compound, symmetry, case, functional, result, experiment
tetragonal TlS, I4/mcm, -, HSE, calculated lowest direct bandgap 1.49 eV, "TlS (TlS II, α-NaFeO2 type, R-3m): optical gap 1.0 eV (298 K, high-pressure phase retained at ambient pressure, uncertainty 0.1 eV, optical absorption)"
Ga2SiO4F2, "Pnma, No. 62", -, HSE, V/N 10.4 Å³/atom, -
Ti5Ge2Sb2, "Cmce, No. 64", -, r²SCAN, average interband ε_2 from 800 to 2500 nm 35.9; mean absorption cross section per unit volume of a small sphere in water at wavelengths from 700 to 1350 nm 6.5 μm² per μm³; mean absorption cross section per unit volume of a small sphere in water at wavelengths from 400 to 700 nm 13.8 μm² per μm³, -
CaB2C6, "Fmm2, No. 42", -, GW (G0W0@r2SCAN), calculated energy gap 1.04 eV, -
Ca2V3O8, C2/m, -, r2SCAN+U+rVV10, shear modulus of elasticity 58 GPa; E-modulus 152 GPa, -
Ag2HgSiSe3S, "Cm, No. 8", -, DD-r2SCANH with spin-orbit coupling, calculated energy gap 1.30 eV, -
Nb2CS2, R-3m, -, "r2SCAN, intrinsic part, bands filled at 300 K", SHC for spin along the spin-current direction (r2SCAN) 21 ħ/e S/cm; spin Hall conductivity σ_SH from the r2SCAN meta-GGA -51 ħ/e S/cm, -
double perovskite Ba2ErSbO6, -, wavelength: 420, HSE06 with independent particles, α at 420 nm based on the HSE06 electronic structure 0 per μm; HSE06 high-frequency dielectric constant in the independent-particle approximation 3.62; Abbe number from the HSE06 band structure 51.5, -
Sc2SeS2(0001) slab, "P-3m1, No. 164", -, r2SCAN+rVV10, VBM depth below vacuum 6.51 eV, -
PtAlO4, "I41md, No. 109", -, PBE0, ΔE_f -1.49 eV/atom, -
orthorhombic GdScO3, -, -, HSE, "phonon mean free path at 50% cumulative lattice thermal conductivity at 300 K (BTE, HSE06) 58.7 nm; four-phonon scattering rate normalized to the total rate for heat-carrying phonons at 300 K (BTE at the HSE06 level) 14.4 %", -
In2(CN2)3(11-20) slab, "R-3c, No. 167", -, r²SCAN, specific surface energy 0.59 J/m², -